First-principles data

* Ruddlesden-Popper Ba3Hf2O7, (001) film at 0% biaxial strain, space group I4/mmm, the ideal Ruddlesden-Popper cell's axes a ≤ b: r²SCAN+rVV10 (remark: this method missed its lab check; r2SCAN+rVV10 missed a lab check of how strain shifts anatase's soft mode) soft-mode frequency (E ∥ a) 113 cm⁻¹, soft phonon frequency for polarization along b 113 cm⁻¹, c-axis soft-mode frequency 131 cm⁻¹, Δε$_{soft}$/ε$_{ion}$ along a 0.18, b-axis soft-mode contribution normalized to the b-axis ionic dielectric constant 0.18, soft-mode fraction of the ionic dielectric tensor component ε$_{ion}$,cc 0.24
* Zr-substituted rutile TiO$_2$ (1 Zr_Ti per 8-f.u. cell), (110) film clamped to the lattice of SnO2, space group Cm, the ideal rutile cell's axes a ≤ b: DFT (LDA) (remark: the same calculation in r2SCAN+rVV10 missed its lab check; functionals give different space groups; for one orientation of the dopants; the cell is polar, so this may be a frozen ferroelectric's response; r2SCAN+rVV10 missed a lab check of how strain shifts anatase's soft mode; undoped rutile TiO2 comes out much too soft) soft-mode frequency (E ∥ a) 42 cm⁻¹, soft phonon frequency for polarization along b 42 cm⁻¹, c-axis soft-mode frequency 77 cm⁻¹, Δε$_{soft}$/ε$_{ion}$ along a 0.18, b-axis soft-mode contribution normalized to the b-axis ionic dielectric constant 0.18, soft-mode fraction of the ionic dielectric tensor component ε$_{ion}$,cc 0.12
* anatase TiO2 with 1 Ba for Ti and 1 O vacancy in 8 formula units, lowest arrangement found, stress-free, space group Cm, the ideal anatase cell's axes a ≤ b: r²SCAN+rVV10 (remark: this method missed its lab check; the anatase cell is probably only metastable; the anatase cell is partly reconstructed; functionals give different space groups; the cell is polar, so this may be a frozen ferroelectric's response) soft-mode frequency (E ∥ a) 51 cm⁻¹, soft phonon frequency for polarization along b 145 cm⁻¹, c-axis soft-mode frequency 340 cm⁻¹, Δε$_{soft}$/ε$_{ion}$ along a 0.71, b-axis soft-mode contribution normalized to the b-axis ionic dielectric constant 0.31, soft-mode fraction of the ionic dielectric tensor component ε$_{ion}$,cc 0.26
* perovskite SrTiO3 with 1 La for Sr and 1 Al for Ti in 4 formula units, lowest arrangement found, (001) film clamped to the lattice of LaNiO3, space group P2, pseudocubic axes a ≤ b: DFT (LDA) (remark: the same calculation in r2SCAN+rVV10 missed its lab check; for one orientation of the dopants; r2SCAN+rVV10 missed a lab check of how strain shifts anatase's soft mode; omits the quantum motion that keeps real SrTiO3 non-polar) soft-mode frequency (E ∥ a) 183 cm⁻¹, soft phonon frequency for polarization along b 151 cm⁻¹, c-axis soft-mode frequency 155 cm⁻¹, Δε$_{soft}$/ε$_{ion}$ along a 0.37, b-axis soft-mode contribution normalized to the b-axis ionic dielectric constant 0.42, soft-mode fraction of the ionic dielectric tensor component ε$_{ion}$,cc 0.32
* perovskite SrTiO3 with 1 Ba for Sr in 4 formula units, (001) film at -2% biaxial strain, space group Cmm2, pseudocubic axes a ≤ b: r²SCAN+rVV10 (remark: this method missed its lab check; for one orientation of the dopants; the cell is polar, so this may be a frozen ferroelectric's response; its symmetry isn't settled; r2SCAN+rVV10 missed a lab check of how strain shifts anatase's soft mode; omits the quantum motion that keeps real SrTiO3 non-polar) soft-mode frequency (E ∥ a) 146 cm⁻¹, soft phonon frequency for polarization along b 144 cm⁻¹, c-axis soft-mode frequency 17 cm⁻¹, Δε$_{soft}$/ε$_{ion}$ along a 0.22, b-axis soft-mode contribution normalized to the b-axis ionic dielectric constant 0.25, soft-mode fraction of the ionic dielectric tensor component ε$_{ion}$,cc 0.17
* rutile TiO$_2$ supercell (8 formula units) containing 1 oxygen vacancy and 2 Al substituting for Ti, lowest arrangement found, (110) film strained 50% of the way to the lattice of IrO2, space group Cm, the ideal rutile cell's axes a ≤ b: DFT (LDA) (remark: the same calculation in r2SCAN+rVV10 missed its lab check; r2SCAN+rVV10 missed a lab check of how strain shifts anatase's soft mode; undoped rutile TiO2 comes out much too soft) soft-mode frequency (E ∥ a) 259 cm⁻¹, soft phonon frequency for polarization along b 259 cm⁻¹, c-axis soft-mode frequency 119 cm⁻¹, Δε$_{soft}$/ε$_{ion}$ along a 0.21, b-axis soft-mode contribution normalized to the b-axis ionic dielectric constant 0.21, soft-mode fraction of the ionic dielectric tensor component ε$_{ion}$,cc 0.71
* rocksalt-structured MgO/BeO superlattice with (001) interfaces, 7 and 1 cation planes in turn, stress-free, space group P21, pseudocubic axes a ≤ b: DFT-PBEsol (remark: the same calculation in r2SCAN+rVV10 missed its lab check; functionals give different space groups) soft-mode frequency (E ∥ a) 386 cm⁻¹, soft phonon frequency for polarization along b 383 cm⁻¹, c-axis soft-mode frequency 246 cm⁻¹, Δε$_{soft}$/ε$_{ion}$ along a 0.71, b-axis soft-mode contribution normalized to the b-axis ionic dielectric constant 0.68, soft-mode fraction of the ionic dielectric tensor component ε$_{ion}$,cc 0.30
* C-substituted rutile TiO$_2$ (1 C_Ti per 8-f.u. cell), stress-free, space group Cm, the ideal rutile cell's axes a ≤ b: DFT-PBEsol (remark: the same calculation in r2SCAN+rVV10 missed its lab check; the cell is polar, so this may be a frozen ferroelectric's response; undoped rutile TiO2 comes out much too soft) soft-mode frequency (E ∥ a) 93 cm⁻¹, soft phonon frequency for polarization along b 130 cm⁻¹, c-axis soft-mode frequency 96 cm⁻¹, Δε$_{soft}$/ε$_{ion}$ along a 0.34, b-axis soft-mode contribution normalized to the b-axis ionic dielectric constant 0.26, soft-mode fraction of the ionic dielectric tensor component ε$_{ion}$,cc 0.48
* anatase TiO$_2$ co-doped with 1 Ga on Ti and 1 Cl on O sites per 8 formula units, lowest arrangement found, stress-free, space group P1, the ideal anatase cell's axes a ≤ b: DFT-PBEsol (remark: the same calculation in r2SCAN+rVV10 missed its lab check) soft-mode frequency (E ∥ a) 258 cm⁻¹, soft phonon frequency for polarization along b 275 cm⁻¹, c-axis soft-mode frequency 397 cm⁻¹, Δε$_{soft}$/ε$_{ion}$ along a 0.14, b-axis soft-mode contribution normalized to the b-axis ionic dielectric constant 0.14, soft-mode fraction of the ionic dielectric tensor component ε$_{ion}$,cc 0.17
* rutile TiO$_2$ supercell (16 formula units) containing 1 oxygen vacancy and 2 Al substituting for Ti, lowest arrangement found, (100) film at -1% biaxial strain, space group Cm, the ideal rutile cell's axes: DFT-PBEsol (remark: the same calculation in r2SCAN+rVV10 missed its lab check; the rutile cell can't hold a distortion that may lower it; the cell is polar, so this may be a frozen ferroelectric's response; r2SCAN+rVV10 missed a lab check of how strain shifts anatase's soft mode; undoped rutile TiO2 comes out much too soft) soft-mode frequency (E ∥ a) 66 cm⁻¹, soft phonon frequency for polarization along b 66 cm⁻¹, c-axis soft-mode frequency 28 cm⁻¹, Δε$_{soft}$/ε$_{ion}$ along a 0.61, b-axis soft-mode contribution normalized to the b-axis ionic dielectric constant 0.56, soft-mode fraction of the ionic dielectric tensor component ε$_{ion}$,cc 0.93
* In-doped anatase TiO$_2$ with 2 In substituting for Ti and 1 oxygen vacancy per 24 formula units, lowest arrangement found, stress-free, space group Pmm2, the ideal anatase cell's axes a ≤ b: DFT-PBEsol (remark: the same calculation in r2SCAN+rVV10 missed its lab check; the cell is polar, so this may be a frozen ferroelectric's response) soft-mode frequency (E ∥ a) 55 cm⁻¹, soft phonon frequency for polarization along b 238 cm⁻¹, c-axis soft-mode frequency 289 cm⁻¹, Δε$_{soft}$/ε$_{ion}$ along a 0.31, b-axis soft-mode contribution normalized to the b-axis ionic dielectric constant 0.46, soft-mode fraction of the ionic dielectric tensor component ε$_{ion}$,cc 0.14
* TiO$_2$ crystallized in the anatase phase, (001) film at -1% biaxial strain, space group I41/amd, the ideal anatase cell's axes a ≤ b: r²SCAN+rVV10 (remark: this method missed its lab check; r2SCAN+rVV10 missed a lab check of how strain shifts anatase's soft mode) soft-mode frequency (E ∥ a) 257 cm⁻¹, soft phonon frequency for polarization along b 257 cm⁻¹, c-axis soft-mode frequency 335 cm⁻¹, Δε$_{soft}$/ε$_{ion}$ along a 0.73, b-axis soft-mode contribution normalized to the b-axis ionic dielectric constant 0.73, soft-mode fraction of the ionic dielectric tensor component ε$_{ion}$,cc 1
* perovskite SrTiO3 with 6 Ba for Sr in 8 formula units, one quasi-random cell, stress-free, space group Cm, pseudocubic axes a ≤ b ≤ c: DFT-PBEsol (remark: the same calculation in r2SCAN+rVV10 missed its lab check; the cell is polar, so this may be a frozen ferroelectric's response; omits the quantum motion that keeps real SrTiO3 non-polar) soft-mode frequency (E ∥ a) 152 cm⁻¹, soft phonon frequency for polarization along b 153 cm⁻¹, c-axis soft-mode frequency 153 cm⁻¹, Δε$_{soft}$/ε$_{ion}$ along a 0.33, b-axis soft-mode contribution normalized to the b-axis ionic dielectric constant 0.21, soft-mode fraction of the ionic dielectric tensor component ε$_{ion}$,cc 0.21
* anatase TiO$_2$ co-doped with 2 Y on Ti and 2 F on O sites per 8 formula units, lowest arrangement found, stress-free, space group P-1, the ideal anatase cell's axes a ≤ b: DFT (LDA) (remark: the same calculation in r2SCAN+rVV10 missed its lab check; the anatase cell is partly reconstructed) soft-mode frequency (E ∥ a) 91 cm⁻¹, soft phonon frequency for polarization along b 80 cm⁻¹, c-axis soft-mode frequency 150 cm⁻¹, Δε$_{soft}$/ε$_{ion}$ along a 0.37, b-axis soft-mode contribution normalized to the b-axis ionic dielectric constant 0.32, soft-mode fraction of the ionic dielectric tensor component ε$_{ion}$,cc 0.17
* rutile TiO$_2$–SnO$_2$ with (001) superlattice ordering, 3 and 1 cation planes in turn, stress-free, space group Imma, the ideal rutile cell's axes a ≤ b: DFT-PBEsol (remark: the same calculation in r2SCAN+rVV10 missed its lab check; undoped rutile TiO2 comes out much too soft) soft-mode frequency (E ∥ a) 74 cm⁻¹, soft phonon frequency for polarization along b 74 cm⁻¹, c-axis soft-mode frequency 72 cm⁻¹, Δε$_{soft}$/ε$_{ion}$ along a 0.71, b-axis soft-mode contribution normalized to the b-axis ionic dielectric constant 0.71, soft-mode fraction of the ionic dielectric tensor component ε$_{ion}$,cc 0.78
* perovskite (SrHfO$_3$)_8 cell with 1 Sr missing and Nb occupying 2 of the Hf positions, lowest arrangement found, stress-free, space group P1, pseudocubic axes a ≤ b ≤ c: DFT-PBEsol (remark: the same calculation in r2SCAN+rVV10 missed its lab check; the cell is polar, so this may be a frozen ferroelectric's response) soft-mode frequency (E ∥ a) 169 cm⁻¹, soft phonon frequency for polarization along b 89 cm⁻¹, c-axis soft-mode frequency 196 cm⁻¹, Δε$_{soft}$/ε$_{ion}$ along a 0.11, b-axis soft-mode contribution normalized to the b-axis ionic dielectric constant 0.12, soft-mode fraction of the ionic dielectric tensor component ε$_{ion}$,cc 0.09